r2SCAN meta-GGA predicts that the (01-11) surface of Cr3Sc2S12 (P321) (remark: perhaps lowered by a distortion) has a surface energy of 0.39 J/m2. r²SCAN+rVV10 gives RuSnSi2As5 (P4mm) a formation energy of 0.08 eV/atom.